Simulation summary

r²SCAN+rVV10 gives the band of the O-H stretch of weakly hydrogen-bonded OH bonded to Si (the higher in wavenumber of 2 such; 2 modes per cell) at the reacting site before the step O-SiMe3* + HfCl4 → O-HfCl3* + SiMe3Cl (earlier: SiMe3(NMe2) binds at O-H and loses NMe2 as HNMe2) on α-cristobalite SiO2(101) slab bearing 4.9 single silanols (≡Si-OH) per square nanometer of surface (1.6 nm² supercell) (remark: not checked against measurements) an infrared intensity (per cell, field normal to the surface) of 2.1 km/mol.
RPBE//rev-vdW-DF2 gives HCOOH* dissociation to COOH* + H* on CO/Ir(211) with 9.1 CO species/nm² (1.09 nm² surface supercell) a reverse activation barrier from the separately adsorbed products of 1.08 eV.